crystal	system	theory	remark	a<sub>iso</sub>(¹⁷O) [MHz]	axial component of the ¹⁷O hyperfine tensor, (A∥ − A<sub>iso</sub>)/2 [MHz]
baddeleyite-type HfO<sub>2</sub>	Zr–O defect pair (Zr<sub>Hf</sub>–O<sub>i</sub>), charge -1, spin 1/2, about C1 symmetry, nucleus: O with 1 O at 2.03 Å and 3 Hf at 2.08 to 2.20 Å, 2.03 Å from the atom with the most spin	r2SCAN on HSE06 geometries	this charge is never the stable one; in a test radical the isotropic part was over 25% off the all-electron value	-70.8	-64.3